Computed values

crystal; space group; system; theory; result; measured
Mg₅HgO₆; Cmmm; -; MACE-MPA-0 (machine-learned potential); lowest Γ-point phonon frequency excluding acoustic modes (imaginary reported as negative) 70.22 cm^-1; -
Hf4AlN3; P63/mmc; -; SevenNet-l3i5 (machine-learned potential); lowest Γ-point phonon frequency excluding acoustic modes (imaginary reported as negative) 26.27 cm^-1; -
ScBN₂; R3m; -; PBE; "lowest Γ-point phonon frequency excluding acoustic modes (imaginary reported as negative) 132.8 cm^-1; average ε_∞ 7.702; mean long-wavelength refractive index 2.775; refractive index difference n_e − n_o -0.072"; -
HgO; P3221; +1.5% uniaxial strain along [1-100]; r²SCAN+D3(BJ)-ATM; "lowest Γ-point phonon frequency excluding acoustic modes (imaginary reported as negative) 39.19 cm^-1; average ε_∞ 5.452; mean long-wavelength refractive index 2.335"; unstrained HgO (yellow, Pnma): refractive index = 2.37
HfTaC2; P4/mmm; on the lattice of TiTaC2; PBE; lowest Γ-point phonon frequency excluding acoustic modes (imaginary reported as negative) 178.9 cm^-1; -
HfNbC2; P4/mmm; +1.5% biaxial strain in the (001) plane; PET-OMat-S (machine-learned potential); lowest Γ-point phonon frequency excluding acoustic modes (imaginary reported as negative) 179.2 cm^-1; -
SnF₂Br₂; Cmmm; biaxial ε_∥ = +1.2%, (010) plane; rVV10; lowest Γ-point phonon frequency excluding acoustic modes (imaginary reported as negative) 48.29 cm^-1; -
wurtzite AlN; P63mc; -2% uniaxial strain along [0001]; PBE; lowest Γ-point phonon frequency excluding acoustic modes (imaginary reported as negative) 242.7 cm^-1; -
CuAu-I ordered InGaAs₂; -; under 3 GPa pressure; PBEsol; lowest Γ-point phonon frequency excluding acoustic modes (imaginary reported as negative) 49.16 cm^-1; -
Ga₂Al₂AsSb₃; R3m; -; LDA; lowest Γ-point phonon frequency excluding acoustic modes (imaginary reported as negative) 38.04 cm^-1; -
B₁₃Ge₂; R3̄m; -; PET-OMAD-S (machine-learned potential); lowest Γ-point phonon frequency excluding acoustic modes (imaginary reported as negative) -186.1 cm^-1; -
HfSiC₂; R3m; -; PET-OMat-S+D3(BJ) (machine-learned potential); lowest Γ-point phonon frequency excluding acoustic modes (imaginary reported as negative) 121.9 cm^-1; -
Pb2SnTiO6; P4/mmm; -; r²SCAN+rVV10; lowest Γ-point phonon frequency excluding acoustic modes (imaginary reported as negative) -139.1 cm^-1; -
ScGaAl₂O₆; P3̄m1; -; PBEsol; lowest Γ-point phonon frequency excluding acoustic modes (imaginary reported as negative) 114.1 cm^-1; -
Cd₂STe; P4̄m2; -; PBE+D3; lowest Γ-point phonon frequency excluding acoustic modes (imaginary reported as negative) 37.52 cm^-1; -
WP; I4₁md; -; PBE; lowest Γ-point phonon frequency excluding acoustic modes (imaginary reported as negative) 112.8 cm^-1; -